First-principles data

r2SCAN+D3(BJ) run on monoclinic YCI [C2/m], two-dimensional (2D) nanosheet, 1 layer thick finished: formation energy = -1.19 eV/atom